Calculated properties

freestanding (001)-oriented monoclinic ZrO2 (P21/c) thin film with a thickness of 6 cation layers, 2x1 cell, bare film, Ce-doped at 1 Zr sites, cell area 54 Å², dopants in the central layers; r²SCAN on r²SCAN+rVV10 geometries (remark: not checked against measurements); solution energy per cerium atom from fluorite CeO2, releasing monoclinic ZrO2: 0.539 eV per Ce; magnitude of the doping-induced change in the vacuum-level step: 0.08 eV